First-principles data

tetragonal AgCu5Zn4 (P4/mmm)
functional: PBEsol
volume per atom: 13 Å³/atom

Ir2Si (Pnma), (010) surface, 6.0 Å film
functional: r2SCAN+SOC
density of states within about 0.2 eV of the Fermi energy: 0.753 states/eV per atom

hexagonal PdCu3 (P6_3/mmc), (10-10) surface, 9.0-Å-thick slab
functional: BEEF-vdW
remark: doubtful: it includes the strain energy of another functional's geometry
surface energy per unit area: 1.3 J/m^2

rhombohedral Ca2BiSbO6 (R-3), As_Sb defect, substituted fraction x = 1/4
functional: PBEsol
ΔE_sub: 1.0 eV

trigonal SrCa2O3 (P-3m1), (10-10) surface, 12.0-Å-thick slab
functional: HLE17
conduction band minimum below the vacuum level: 2.5 eV

orthorhombic Sr2Rh5Sb4 (Fmmm)
functional: r2SCAN
a-axis lattice constant: 5.902 Å
b lattice parameter: 10.57 Å
lattice constant c: 15.60 Å

tetragonal CoAu5 (P4/mmm), (110) surface, 8.1-Å-thick slab
functional: HSE06
remark: doubtful: it includes the strain energy of another functional's geometry
surface energy per unit area: 1.1 J/m^2

tetragonal CsRbBr2F2 (I4mm), (100) surface, 10.4-Å-thick slab
functional: PBEsol
surface energy per unit area: 0.2 J/m^2

tetragonal AgZn4 (I4/m)
functional: SevenNet-0 (machine-learned potential)
lowest optical phonon frequency at Γ (imaginary shown as negative): 68.66 cm^-1

orthorhombic CoNi3Cu2 (Pmn2_1), (100) surface, 3.7-Å-thick slab
functional: PBEsol
work function: 4.6 eV

cubic CaMgAl4 (F-43m)
functional: vdW-DF-cx
density of states within about 0.4 eV of the Fermi energy: 0.534 states/eV per atom

monoclinic MnGa2O4 (C2/m)
functional: PBEsol
remark: not the ground state
total magnetic moment per atom: 0.7 μB/atom